Calculated properties

crystal & case & theory & remark & result \\
\hline
bare (111) face of copper & reaction Hf(OiPr)4 → C12H27HfO4* + H* (by C-H scission; Hf(OiPr)4 = tetraisopropoxohafnium) at a full inhibitor layer of butanethiol (bound by BuSH → C4H9S* + ½ H2; 6.1 per nm²), less one molecule per cell,, 1.48 nm² slab cell, gas phase at 10 Pa & transition-state theory on r²SCAN+rVV10 & not checked against measurements; a surface atom is drawn up, over an unknown barrier; an unconfirmed saddle; assumes that the H is carried off; with estimated vibrations & common logarithm of the net per-site reaction rate in s⁻¹ at 150 °C, competition from other reactions ignored -15.7; common logarithm of the net per-site reaction rate in s⁻¹ at 250 °C, competition from other reactions ignored -13.4; common logarithm of the net per-site reaction rate in s⁻¹ at 350 °C, competition from other reactions ignored -11.8 \\
amorphous SiO$_2$ surface bearing 4.1 OH groups per nm² & reaction O-H* + NiCp2 → O-Ni(C5H5)* + CpH (NiCp2 = bis(cyclopentadienyl)nickel), 1.45 nm² slab cell, gas phase at 10 Pa & transition-state theory on r²SCAN+rVV10 & this method missed its lab check on sticking probabilities; one patch of a glass that a learned potential made; the adsorbed and transition states count from slightly different forms of the surface; the reference surface relaxed to a lower form; the slab has a lower form & common logarithm of the net per-site reaction rate in s⁻¹ at 150 °C, competition from other reactions ignored -2.0; common logarithm of the net per-site reaction rate in s⁻¹ at 250 °C, competition from other reactions ignored -1.5; common logarithm of the net per-site reaction rate in s⁻¹ at 350 °C, competition from other reactions ignored -1.3; common logarithm of the net per-site reaction rate in s⁻¹ at 450 °C, competition from other reactions ignored -1.0 \\
amorphous HfO$_2$ surface bearing 6.7 OH groups per nm² & reaction Hf(NMe2)4 → HfC8H24N4(H)* (in which the surface's O-H bond parts, with what it took from the surface in brackets; Hf(NMe2)4 = tetrakis(dimethylamido)hafnium) at a full inhibitor layer of p-toluidine (bound by toluidine + OH* → C7H8N* + H2O; 4.2 per nm²), less one molecule per cell,, 1.19 nm² slab cell, gas phase at 10 Pa & transition-state theory on r²SCAN+rVV10 & not checked against measurements; one patch of a glass that a learned potential made; the product can fall back, so it assumes a further step that takes 1 s; with estimated vibrations & common logarithm of the net per-site reaction rate in s⁻¹ at 150 °C, competition from other reactions ignored -12.7; common logarithm of the net per-site reaction rate in s⁻¹ at 250 °C, competition from other reactions ignored -14.2; common logarithm of the net per-site reaction rate in s⁻¹ at 350 °C, competition from other reactions ignored -15.3 \\
bare cubic TaN(100), distorted & reaction Hf(NMe2)4 → Hf(NMe2)3* + NMe2* (Hf(NMe2)4 = tetrakis(dimethylamido)hafnium) at a full inhibitor layer of ethanol (bound by EtOH → C2H5O* + ½ H2; 7.8 per nm²), 1.54 nm² cell, gas at 10 Pa & transition-state theory on rev-vdW-DF2//r²SCAN+rVV10 & not checked against measurements; a structure isn't fully relaxed; from a constrained structure, not a true saddle; its electronic state is in doubt; the final products' energy is unknown; the ideal slab's distortion is peculiar to this cell; the inhibitors move aside, over an unknown barrier; with estimated vibrations & common logarithm of the net per-site reaction rate in s⁻¹ at 150 °C, competition from other reactions ignored -59.9; common logarithm of the net per-site reaction rate in s⁻¹ at 250 °C, competition from other reactions ignored -49.8; common logarithm of the net per-site reaction rate in s⁻¹ at 350 °C, competition from other reactions ignored -42.9 \\
Ge(100) (2×1) reconstructed surface with every dimer atom capped by one H & reaction Ge-H* + SiCl4 → Ge-SiCl3* + HCl, 1.28 nm² slab cell, gas phase at 10 Pa & transition-state theory on ωB97M-V//r²SCAN+rVV10 & r2SCAN+rVV10 missed its lab check on sticking probabilities; with estimated vibrations & common logarithm of the net per-site reaction rate in s⁻¹ at 150 °C, competition from other reactions ignored -19.2; common logarithm of the net per-site reaction rate in s⁻¹ at 250 °C, competition from other reactions ignored -15.4; common logarithm of the net per-site reaction rate in s⁻¹ at 350 °C, competition from other reactions ignored -12.9; common logarithm of the net per-site reaction rate in s⁻¹ at 450 °C, competition from other reactions ignored -11.0 \\
bare TiN(100) & reaction Mo(CO)6 → Mo(CO)5* + CO* at a full inhibitor layer of benzenethiol (bound by PhSH → C6H5S* + ½ H2; 2.8 per nm²), less one molecule per cell,, 1.78 nm² cell, gas at 10 Pa & transition-state theory on r²SCAN+rVV10 & not checked against measurements; its electronic state is in doubt; the inhibitors move aside, over an unknown barrier; the product can fall back, so it assumes a further step that takes 1 s; with estimated vibrations & common logarithm of the net per-site reaction rate in s⁻¹ at 150 °C, competition from other reactions ignored -4.3; common logarithm of the net per-site reaction rate in s⁻¹ at 250 °C, competition from other reactions ignored -6.5; common logarithm of the net per-site reaction rate in s⁻¹ at 350 °C, competition from other reactions ignored -8.0 \\
bare (0001) face of ruthenium & reaction Ru(tmm)(CO)3 → Ru(tmm)(CO)2* + CO* (Ru(tmm)(CO)3 = tricarbonyl(trimethylenemethane)ruthenium) at a full inhibitor layer of phenol (bound by phenol → C6H5O* + ½ H2; 2.5 per nm²), 1.57 nm² slab cell, gas phase at 10 Pa & transition-state theory on r²SCAN+rVV10 & not checked against measurements; from a constrained structure, not a true saddle; the inhibitors move aside, over an unknown barrier; the product can fall back, so it assumes a further step that takes 1 s; the top may be a constrained point on the way into the layer; with estimated vibrations & common logarithm of the net per-site reaction rate in s⁻¹ at 150 °C, competition from other reactions ignored -13.0; common logarithm of the net per-site reaction rate in s⁻¹ at 250 °C, competition from other reactions ignored -10.9; common logarithm of the net per-site reaction rate in s⁻¹ at 350 °C, competition from other reactions ignored -10.7 \\
amorphous MoO$_3$ slab with a surface OH density of 4.1 per nm², modeling the native oxide on molybdenum & reaction O-[C4H12NSi]* + MoCl5 → O-MoCl4* + [C4H12NSi]Cl at a full inhibitor layer of bis(dimethylamino)dimethylsilane (bound by SiMe2(NMe2)2 + H* → SiC4H12N* + C2H7N; 2.0 per nm²), less one molecule per cell,, 1.46 nm² slab cell, gas phase at 10 Pa & transition-state theory on optB88-vdW//r²SCAN+rVV10 & not checked against measurements; an unconfirmed saddle; one patch of a glass that a learned potential made; with estimated vibrations & common logarithm of the net per-site reaction rate in s⁻¹ at 250 °C, competition from other reactions ignored -3.3; common logarithm of the net per-site reaction rate in s⁻¹ at 400 °C, competition from other reactions ignored -2.0; common logarithm of the net per-site reaction rate in s⁻¹ at 550 °C, competition from other reactions ignored -1.6 \\
β-Si3N4(0001) with 6.0 OH and 6.0 NH per nm², carrying the product of O-H* + Mo(MeCp)(CO)2(NO) → O-Mo(CO)2(NO)* + MeCpH & reaction Mo(CO)2(NO)* + H2 → MoH(CO)2(NO)* + H* (with that H on an atom that held the fragment), 1.50 nm² slab cell, gas phase at 10 Pa & transition-state theory on ωB97M-V//r²SCAN+rVV10 & not checked against measurements; the precursor's own reaction is doubtful; the product can fall back, so it assumes a further step that takes 1 s; the slab has a lower form; with estimated vibrations & common logarithm of the net per-site reaction rate in s⁻¹ at 150 °C, competition from other reactions ignored -17.4; common logarithm of the net per-site reaction rate in s⁻¹ at 250 °C, competition from other reactions ignored -16.0; common logarithm of the net per-site reaction rate in s⁻¹ at 350 °C, competition from other reactions ignored -15.1; common logarithm of the net per-site reaction rate in s⁻¹ at 450 °C, competition from other reactions ignored -14.4 \\
AlN(0001), with NH2 on three in four of the top Al atoms and NH3 on the rest, carrying the product of N-H* + Ru(dmpd)2 → N-Ru(dmpd)* + Hdmpd & reaction Ru(dmpd)* + H2 → RuH* + Hdmpd, 1.00 nm² slab cell, gas phase at 10 Pa & transition-state theory on rev-vdW-DF2//r²SCAN+rVV10 & not checked against measurements; a structure isn't fully relaxed; the polar slab has an unscreened field; the precursor's own reaction is doubtful; the product can fall back, so it assumes a further step that takes 1 s; the reference surface relaxed to a lower form; the saddle may be that of another motion & common logarithm of the net per-site reaction rate in s⁻¹ at 150 °C, competition from other reactions ignored -17.0; common logarithm of the net per-site reaction rate in s⁻¹ at 250 °C, competition from other reactions ignored -15.6; common logarithm of the net per-site reaction rate in s⁻¹ at 350 °C, competition from other reactions ignored -14.6; common logarithm of the net per-site reaction rate in s⁻¹ at 450 °C, competition from other reactions ignored -12.4 \\
bare (110) face of tungsten & reaction AlCl3 → AlCl2* + Cl* at a full inhibitor layer of aniline (bound by aniline → C6H6N* + ½ H2; 2.7 per nm²), 1.48 nm² slab cell, gas phase at 10 Pa & transition-state theory on rev-vdW-DF2//r²SCAN+rVV10 & not checked against measurements; the inhibitors move aside, over an unknown barrier; the product can fall back, so it assumes a further step that takes 1 s; with estimated vibrations & common logarithm of the net per-site reaction rate in s⁻¹ at 150 °C, competition from other reactions ignored -7.0; common logarithm of the net per-site reaction rate in s⁻¹ at 250 °C, competition from other reactions ignored -5.7; common logarithm of the net per-site reaction rate in s⁻¹ at 350 °C, competition from other reactions ignored -5.3 \\
amorphous WO3 with 4.1 OH per nm² (a model of tungsten's native oxide), carrying the product of O-H* + RuCp2 → O-Ru(C5H5)* + CpH & reaction Ru(C5H5)* + H2 → RuH(C5H5)* + H* (with that H on an atom that held the fragment), 1.46 nm² cell, gas at 10 Pa & transition-state theory on r²SCAN+rVV10 & not checked against measurements; one patch of a glass that a learned potential made; the path was followed in a higher electronic state; the precursor's own reaction is doubtful; the product can fall back, so it assumes a further step that takes 1 s & common logarithm of the net per-site reaction rate in s⁻¹ at 150 °C, competition from other reactions ignored -21.9; common logarithm of the net per-site reaction rate in s⁻¹ at 250 °C, competition from other reactions ignored -19.7; common logarithm of the net per-site reaction rate in s⁻¹ at 350 °C, competition from other reactions ignored -18.2; common logarithm of the net per-site reaction rate in s⁻¹ at 450 °C, competition from other reactions ignored -17.2 \\